Calculated properties

r2SCAN fit to orders predicts that ReTiCa₂O₆ in P2₁/c (transition: Néel) has a Curie-Weiss temperature by the fit to orders of -645 K.